Calculated properties

Within r2SCAN+rVV10 with HSE06 band edges, MnS (100) [Fm-3m] deposited on CaGeN2 (100) [I-42d] is found to have a band offset VBM(MnS) − VBM(CaGeN2) of 0.637 eV and a band offset CBM(MnS) − CBM(CaGeN2) of -0.552 eV. Within r2SCAN+rVV10 with HSE06 band edges, Bi2Al4O9 (100) [Pbam] deposited on BaMgF4 (010) [Cmc21] is found to have a band offset VBM(Bi2Al4O9) − VBM(BaMgF4) of 2.92 eV and a band offset CBM(Bi2Al4O9) − CBM(BaMgF4) of -2.68 eV. Within r2SCAN+rVV10 with HSE06 band edges, BaS (100) [Fm-3m] deposited on GeO2 (10-11) [P3121] is found to have a band offset VBM(BaS) − VBM(GeO2) of 2.18 eV and a band offset CBM(BaS) − CBM(GeO2) of -0.184 eV. Within r2SCAN+rVV10 with HSE06 band edges, CdS (10-10) [P63mc] deposited on Sc2O2S (0001) [P63/mmc] is found to have a band offset VBM(CdS) − VBM(Sc2O2S) of -0.117 eV and a band offset CBM(CdS) − CBM(Sc2O2S) of -1.17 eV. NdB3O6 (10-1) [C2/c] deposited on Ge (100) [Fd-3m] was studied in r2SCAN+rVV10 with HSE06 band edges (remark: 4f levels left out), where its band offset VBM(NdB3O6) − VBM(Ge) equals -3.64 eV and its band offset CBM(NdB3O6) − CBM(Ge) equals 3.14 eV. ZnTe (110) [F-43m] deposited on LiTa3O8 (110) [C2/c] was studied in r2SCAN+rVV10 with HSE06 band edges, where its band offset VBM(ZnTe) − VBM(LiTa3O8) equals 3.20 eV and its band offset CBM(ZnTe) − CBM(LiTa3O8) equals 0.330 eV. RbSmSe2 (11-20) [R-3m] deposited on BaSnO3 (100) [Pm-3m] was studied in r2SCAN+rVV10 with HSE06 band edges (remark: 4f levels left out), where its band offset VBM(RbSmSe2) − VBM(BaSnO3) equals 1.75 eV and its band offset CBM(RbSmSe2) − CBM(BaSnO3) equals 1.68 eV. Within r2SCAN+rVV10 with HSE06 band edges, ZnF2 (110) [P42/mnm] deposited on Si (110) [Fd-3m] is found to have a band offset VBM(ZnF2) − VBM(Si) of -4.40 eV and a band offset CBM(ZnF2) − CBM(Si) of 0.641 eV.